DFT results

PBE0-D3(BJ) on r2SCAN+rVV10 geometries run on amorphous SiOCN with 11% H (modelled as Si40O40N18C10H14), reaction Si-N + CH3OH → Si-OCH3 + H-N of one molecule with one Si-N bond, at one 1.74 Å bond picked as typical, with the attacked Si bonded to 2 O and 2 N, and the leaving N to 3 Si at angles of 107° and 124° to the bond (remark: the glass is a bond-switching model) finished: calculated Γ-point band gap of the cell before the molecule is introduced = 6.04 eV, calculated supercell band gap at Γ with the unreacted molecule nearby = 6.03 eV, calculated Γ-point band gap of the cell at the transition state = 6.00 eV, calculated zone-center band gap of the reacted supercell = 5.93 eV
PBE0-D3(BJ) on r2SCAN+rVV10 geometries run on MgSiO3 in the amorphous state, reaction Si-O + HCl → Si-Cl + H-O of one molecule with one Si-O bond, single typical site, bond length 1.73 Å, target Si coordination: 4 O, leaving O coordination: 2 Si and 1 Mg, angles to the bond at O: 120°, 132° (remark: a learned potential made the glass; the molecule falls apart with no barrier) finished: calculated zone-center band gap of the reacted supercell = 6.24 eV
PBE0-D3(BJ) on r2SCAN+rVV10 geometries run on amorphous GeSe, reaction Ge-Ge + H2 → Ge-H + H-Ge of one molecule with one Ge-Ge bond, at one 2.55 Å bond picked as typical, with the attacked Ge bonded to 2 Se and 2 Ge, and the leaving Ge to 3 Se and 1 Ge at angles of 105°, 115° and 132° to the bond (remark: a learned potential made the glass) finished: calculated Γ-point band gap of the cell before the molecule is introduced = 1.97 eV, calculated supercell band gap at Γ with the unreacted molecule nearby = 1.97 eV, calculated zone-center band gap of the reacted supercell = 1.85 eV
PBE0-D3(BJ) on r2SCAN+rVV10 geometries run on threefold-coordinated (sp²) amorphous BN, reaction B-N + HCl → B-Cl + H-N of one molecule with one B-N bond, attack at the B of one BN3 unit, 1.46 Å bond taken as typical, leaving N shared by 3 B at 121° and 129° to this bond (remark: the glass is a bond-switching model) finished: calculated Γ-point band gap of the cell before the molecule is introduced = 4.21 eV